Calculated properties

gaseous NHCl2, name: dichloroamine; binary-encounter-Bethe (BEB) theory on Hartree-Fock orbitals with an ωB97M-V threshold (remark: not checked against measurements); peak total electron-impact ionization cross section 8.26 Å²; electron energy at the peak of the ionization cross section 75 eV